| crystal | space group | case | theory | result | observed |
|---|---|---|---|---|---|
| Fe5(PO4)4 | P-1 | - | HSE06, on the structure from r2SCAN+U | electronic dielectric constant 3.38 | - |
| NiHfCl6 | P-31c | - | r2SCAN+rVV10 | K0 19 GPa | - |
| Zn2AsN3 | Cmc21 | - | r2SCAN meta-GGA | aa component of the lattice thermal conductivity tensor at 300 K (BTE with r2SCAN force constants) 37.30 W/m·K; r2SCAN lattice thermal conductivity κL in the b direction at 300 K from the phonon Boltzmann equation 37.46 W/m·K; lattice thermal conductivity κL in the c direction at 300 K from the phonon BTE with the r2SCAN functional 41.11 W/m·K; thermal-conductivity-weighted median phonon mean free path at 300 K from r2SCAN BTE calculations 341.1 nm; direction-averaged phonon thermal conductivity of the isotopically pure crystal at 300 K from the Boltzmann transport equation with r2SCAN 40.21 W/m·K; r2SCAN BTE 4ph share of heat-carrying phonon scattering at T = 300 K 4.6 % | - |
| MnCoP2 | Pmc21 | - | r2SCAN meta-GGA | crystal density 6.25 g/cm^3; decomposition energy ΔEd (compound minus competing phases) 55 meV/atom; cohesive energy (E_coh) 4.21 eV atom⁻¹; DOS at EF 0.41 per eV per atom | - |
| CuC2NH5I | P-1 | - | HSE06+D3 | heat of formation -0.19 eV atom⁻¹ | - |
| MgTi5O11 | Pnma | - | HSE06 hybrid DFT | theoretical smallest direct band-gap energy Eg,dir 4.52 eV | - |
| Ba2Cd3Bi4 | Cmce | - | r2SCAN+rVV10 | spin polarization of the current (negative for minority spin) 0.00 %; root mean square Fermi velocity 5.38 10⁵ m/s; lowest plasma frequency ωp along any direction 1.30 eV; resistivity–MFP product 39.5 10⁻¹⁶ Ω m²; ρλ figure of merit along the optimum axis 19.3 10⁻¹⁶ Ω m²; resistivity scaling figure of merit ρ0 × λ (worst axis) 120.9 10⁻¹⁶ Ω m² | - |
| CuGaGeS4 | I-4 | - | HSE06 hybrid DFT | HSE06 minimum same-k energy spacing from the lowest conduction band to the next near the conduction band minimum (up to 5 eV) 0.70 eV | - |
| W5Ge3(114) surface | I4/mcm | - | r2SCAN meta-GGA | γ_surf 1.15 J/m^2 | - |
| Li7Mg2 | P-3m1 | spin-orbit: if heavy | phonons alone in r2SCAN, at 300 K | phonon-limited electrical resistivity at 300 K 13.49 μΩ-cm; conduction-electron mean free path at 300 K calculated with r2SCAN plus any correction for spin-orbit interaction 9.1 nm | - |
| La3AlSi2 | Cmcm | - | r2SCAN+rVV10 | elastic shear modulus 39 GPa; Young's modulus 97 GPa | - |
| CuRh2Te4 | Fd-3m | - | Meep, on r2SCAN | wire-grid polarizer extinction ratio at 365 nm 21.8 dB; transmission of the wire grid at 365 nm 64 % | - |
| Bi2GeO5 | Cmc21 | - | HSE06 hybrid DFT | theoretical smallest direct band-gap energy Eg,dir 3.87 eV; crystal density 7.96 g/cm^3; decomposition energy ΔEd (compound minus competing phases) 20 meV/atom | Bi2GeO5 (orthorhombic, Cmc21): optical gap 3.35 eV (powder, nanostructure, from absorption edge near 370 nm, nanosheet microflowers, UV-vis diffuse reflectance) |
| BiInO2 | P63/mmc | - | r2SCAN meta-GGA | crystal density 8.79 g/cm^3; decomposition energy ΔEd (compound minus competing phases) 66 meV/atom; cohesive energy (E_coh) 3.93 eV atom⁻¹; DOS at EF 0.13 per eV per atom | - |
| ZnBeSe2 | I-42d | temperature: 300, grain: 20, mass of: Zn, mass: 200.6 | Boltzmann equation in r2SCAN, with Zn's mass set to 200.6 | mean LTC at 300 K and 20 nm grain size from BTE calculations with the r2SCAN meta-GGA after changing one element's atomic mass 1.39 W/m·K | - |
| La9Co2Pb3 | P-3m1 | - | r2SCAN meta-GGA | theoretical Eg 0.00 eV | - |
| Ag6MnCl12 | R-3 | - | r2SCAN+rVV10 | theoretical Eg 0.00 eV | - |
| inverse spinel Mg2SnO4 | Imma | temperature: 300 | Boltzmann equation in the hybrid HSE06 | direction-averaged lattice thermal conductivity κ_lat at 300 K from the HSE06 phonon BTE 22.80 W/m·K; lattice contribution to the thermal conductivity at 300 K, minimized over direction (Boltzmann equation, HSE06 hybrid functional) 19.72 W/m·K; lattice thermal conductivity anisotropy ratio κ_max/κ_min at 300 K (BTE, HSE06) 1.43; mean ratio of phonon linewidth to phonon frequency at 300 K from the Boltzmann equation with HSE06 force constants 0.91 %; κC/(κP + κC) at 300 K (phonon BTE, HSE06) 1.67 % | - |
| In2AlN3 | P63mc | - | r2SCAN meta-GGA | ε(0) 11.3 | - |
| Ti3GeC2 MAX phase | - | - | linear response in r2SCAN | electron-phonon coupling constant λ 0.28 | - |
| MgZnO2 | P3m1 | - | B3LYP | electronic dielectric constant 3.18; frequency of the softest optical mode at the Brillouin-zone center 141 1/cm; maximum zone-center phonon frequency with LO-TO splitting 659 1/cm | - |
| CuGaSnS4 | I-4 | - | HSE06 hybrid DFT | theoretical Eg 2.09 eV | - |
| Pr2Ni3Ge5 | Ibam | - | r2SCAN meta-GGA | heat of formation -0.67 eV atom⁻¹ | - |
| Ag4SiO4 | P42/n | - | HSE06, with r2SCAN's spin-orbit correction | theoretical energy gap of the photodiode's absorbing layer 1.84 eV | - |
| Mo3Al4Si2 | C2 | (11-2) surface | r2SCAN meta-GGA | γ_surf 2.12 J/m^2 | - |
| Ti3AlN | Pm-3m | - | r2SCAN meta-GGA | elastic shear modulus 28 GPa; Young's modulus 81 GPa | - |
| Hf3ZrC4 | Pm-3m | - | DFT (PBEsol) | net magnetization 0.00 μ_B/atom | - |
| FeCoSi | C2/m | - | r2SCAN meta-GGA | heat of formation -0.31 eV atom⁻¹ | - |
| Ni7Si | Fm-3m | - | r2SCAN meta-GGA | largest local moment 0.87 μB; magnetization 0.51 T; magnitude of the spin polarisation of the Fermi-level density of states 64 %; E(lowest non-FM order) − E(FM) 32 meV per magnetic atom | - |
| gallium monosulfide (GaS) | R-3m | - | r2SCAN+D4 | K0 35 GPa | GaS (P63/mmc): bulk modulus 37 GPa |
| ScMgGa2 | P4/mmm | - | r2SCAN meta-GGA | K0 69 GPa | - |
| zincblende zinc monosulfide | - | - | r2SCAN meta-GGA | elastic shear modulus 36 GPa; Young's modulus 93 GPa | shear modulus 31.5 GPa (cubic), Young's modulus 75 GPa (zincblende) |